Simulation summary

LAK on r2SCAN geometries gives an O atom (bonded to 1 In, 1 Ga and 2 Zn; 2.72 Å from the defect) at an O vacancy holding one H (charge -1; as H on metal; the missing O was bonded to 2 In and 1 Ga; nearest metals Ga at 1.6 Å, In at 1.6 Å, In at 2.8 Å, Ga at 3.2 Å and Zn at 3.5 Å) in amorphous In-Ga-Zn oxide (In:Ga:Zn = 2:1:2) (remark: such values missed their lab check; a learned potential made the glass; it may ionize in a larger cell; metals trap two of the electrons, and in HSE06 such forms are almost never as stable as charge +1) a quadrupole coupling C_Q of ¹⁷O of -1.72 MHz. LC-ωPBE-D3(BJ)/SMD//B3LYP-D4 gives Si–Si scission by NH2O⁻(aq) at SiH-Si in a Si(111) cluster model (corner site, H-terminated Si10 cage) (associative attack at 1 molar etchant, with 3 more water molecules included explicitly) (remark: this method missed its lab check; the change with temperature is unreliable) a log10 of the Eyring rate per bond in s⁻¹ (80 °C, 1 mol/L of etchant) of -1.7. HSE06 gives Pt replacing Ge in tetragonal GeO2 (ground-state structure at each charge state q) (remark: not checked against measurements) a transition level above valence band (+1/0) of 0.48 eV, a pressure coefficient of the transition level's height above the valence band (+1/0) of 2 meV/GPa and a pressure coefficient of the transition level's depth below the conduction band (+1/0) of 51 meV/GPa. rev-vdW-DF2 gives the band of the Si-Cl stretch of Cl bonded to Si (mixed with the Si-Si stretch of Si bonded to three Cl and Si; the higher in wavenumber of 2 such; one mode per cell) at the reacting site after the step O-Si(SiCl3)Cl2* + H2O → O-Si(SiCl3)Cl(OH)* + HCl (earlier: Si2Cl6 binds at O-H and loses Cl as HCl; SiCl3 = trichlorosilyl) on a-InGaZnO4 (6.9 OH/nm²) (A_cell = 1.2 nm²) (remark: one small patch, and a learned potential made the glass; the product may have lower forms) a mean length of the stretching bonds of 2.058 Å. RPBE ΔSCF on r2SCAN+rVV10 geometries gives an O atom (bonded to H and C, and to Al of the surface) of intact adsorbed iPrOH on Al(111) (clean surface) (surface coverage 0.91 nm⁻²) (remark: its lab check passed, but had no case like this) a core-level O 1s binding energy (from the Fermi level, calibrated to one measured line) of 533.97 eV. HSE06 on r2SCAN geometries predicts that an In atom (bonded to 6 O at 2.06 to 2.34 Å) in In-Ga-O in the amorphous phase (In:Ga at. ratio 2:1) (quenched, defect-free, sample ID 7) (remark: such values missed their lab check, which had only other elements; a learned potential made the glass) has a quadrupole coupling C_Q of ¹¹⁵In of -333 MHz. rev-vdW-DF2 gives Ni(iPr-dad)2 adsorbed on Ni/Si-terminated NiSi(111) precovered with 0.6 iPr-dad per nm² (1.54 nm² cell, iPr-dad: 1,4-diisopropyl-1,4-diazabutadiene) (remark: the layer rearranges into a higher form than its reference, and a lower one may exist) a net Bader charge on the adsorbate of -0.85 e, a work function change on adsorption of -0.73 eV and a highest harmonic wavenumber of the adsorbate of 3080 cm-1. transition-state theory on HSE06-D3(BJ)//r2SCAN+rVV10 predicts that the reaction O-Mn(iPr-amd)* + H2S → O-Mn(SH)* + HiPr-amd (co-reactant's ligand exchange; following O-H* + Mn(iPr-amd)2 → O-Mn(iPr-amd)* + HiPr-amd; the grafted Mn is bonded to one O and one OH of the surface; iPr-amd = N,N'-diisopropylacetamidinato) on α-cristobalite SiO2(101) with single silanols (one OH per surface Si) at 4.9 per nm² (lateral cell area of 1.63 nm²) (remark: r2SCAN+rVV10 missed its lab check on barriers; a barrierless path may exist; a lower path may exist; the products lie above the transition state) has a log10 of the rate constant of crossing the barrier in s⁻¹ (from the adsorbed state, 300 °C) of 10.6 and a log10 of the rate constant of crossing the barrier in s⁻¹ (from the adsorbed state, 400 °C) of 10.9. HSE06 (partly with r2SCAN force constants) + T-matrix and Boltzmann transport gives Ca on C's site in 3C-SiC (space group F-43m) (charge +2, Ca relaxed off the site, no free-carrier scattering, 1e20 defects/cm³) (remark: the same calculation in r2SCAN missed its lab check on dopants that give free carriers; may not be converged in the phonon mesh; from a small supercell, whose images affect the defect strongly) a lattice thermal conductivity at 300 K (with only the defect's mass change) of 357 W/(m K). HSE06 on r2SCAN geometries gives Al-doped ZnTe (F-43m, 5.6×10²⁰ cm⁻³, 3.12% of Zn sites substituted) (neutral dopants in a periodic supercell, lattice constants fixed at the undoped r2SCAN+rVV10 values, without SOC) (remark: this method missed its lab check; the sampled k-points may miss some valleys) a Fermi level above the valence band edge of 2.865 eV, a rise of the absorption edge of 0.648 eV, an optical effective mass of the electrons of 0.248 m_e and a unscreened plasma energy of 1.76 eV. r2SCAN+rVV10 predicts that single Hf adatom on suspended monolayer 1H (trigonal prismatic) MoS2 with one Mo site occupied by Re (at the site of strongest binding) (remark: a lower state that displaces an atom of the sheet isn't counted) has a net spin moment of 1 μB. r2SCAN+rVV10 gives a freestanding (111)-oriented cubic fluorite CeO2 (Fm-3m) film 5 cation layers thick (ε_∥ = +2% (biaxial), no surface passivation) (remark: not checked against measurements) a surface energy (mean of both faces, relative to the equally strained crystal) of 1.16 J/m2, an energy relative to the bulk cubic (fluorite, Fm-3m) phase without strain of 406.0 meV per cation, an energy of the equally strained crystal that it was cut from relative to the bulk cubic (fluorite, Fm-3m) phase without strain of 22.9 meV per cation and a magnitude of the difference between its faces' vacuum levels of 0.00 eV.